Within DFT (r2SCAN), MgSc4Ag2Zn in R-3m is found to have an electronic DOS in a window of about ±0.4 eV centered on the Fermi energy of 0.876 states/eV per atom.